First-principles data

HSE run on NaTlO2 [R-3m, No. 166] finished: calculated band gap = 1.8 eV
PBEsol, from the optical spectrum run on La2BiO2 [I4/mmm, No. 139], wavelength: 555, thickness: 200 finished: plasma energy of the free electrons = 4.08 eV
r²SCAN run on M-type holmium tantalate finished: volume = 12 Å³ per atom
r²SCAN run on strontium peroxide [Immm, No. 71] finished: magnetic moment = 0.0 μB per atom
r2SCAN+U run on SrNi2(PO4)2 (01-1) [P-1, No. 2] finished: ionization energy = 6.9 eV
r2SCAN+rVV10 run on La2B4O9 (10-1) [P-1, No. 2] finished: surface energy = 1.0 J/m²
r²SCAN run on Heusler CeCu2In finished: calculated band gap = 0.0 eV; vs experiment: band gap 0 eV (cubic Heusler type, a metal, no gap)
r²SCAN run on α-zinc molybdate (01-1) finished: surface energy = 0.3 J/m²
r²SCAN run on Sn3GeO8 [P3221, No. 154] finished: density-of-states mass of the electrons = 0.36 mₑ, density-of-states mass of the holes = 22.52 mₑ, electrons' least distance to the next band, among the states near their edge = 1.61 eV, electron mass in the lightest direction = 0.34 mₑ, electron mass in the heaviest direction = 0.39 mₑ, distance from the electrons' edge to the other spin's = 0.00 eV
Boltzmann equation in r2SCAN+rVV10, with P's mass set to 118.7 run on BeSnP2 [I-42d, No. 122], temperature: 300, mass of: P, mass: 118.7 finished: mean lattice thermal conductivity at 300 K by the Boltzmann equation in r2SCAN, with one element's mass changed = 29.93 W/(m K), lattice thermal conductivity in its best direction at 300 K by the Boltzmann equation in r2SCAN, with one element's mass changed = 30.47 W/(m K), lattice thermal conductivity in its worst direction at 300 K by the Boltzmann equation in r2SCAN, with one element's mass changed = 28.85 W/(m K), ratio of the best direction's lattice thermal conductivity to the worst's at 300 K by the Boltzmann equation in r2SCAN, with one element's mass changed = 1.06, mean lattice thermal conductivity with one isotope of each element at 300 K by the Boltzmann equation in r2SCAN, with one element's mass changed = 30.91 W/(m K), mean width of the phonons, as a share of their frequency, at 300 K by the Boltzmann equation in r2SCAN, with one element's mass changed = 0.30 %
Boltzmann equation in r2SCAN+rVV10 run on NdYBr3 [C2/m, No. 12] finished: share of the lattice thermal conductivity that is tunnelling between modes at 300 K by the Boltzmann equation in r2SCAN = 3.53 %, ratio of the best direction's lattice thermal conductivity to the worst's at 300 K by the Boltzmann equation in r2SCAN = 3.85, lattice thermal conductivity in its worst direction at 300 K by the Boltzmann equation in r2SCAN = 1.06 W/(m K), mean width of the phonons, as a share of their frequency, at 300 K by the Boltzmann equation in r2SCAN = 1.28 %, mean lattice thermal conductivity in r2SCAN with dispersion forces at 300 K = 2.52 W/(m K)
AMSET without the carriers' screening of phonons (r2SCAN's bands fitted to HSE06's, with spin-orbit coupling) run on SrTe2 [I4/mcm, No. 140] finished: conductivity with 10¹⁹ holes per cm³ at 600 K by AMSET = 44 S/cm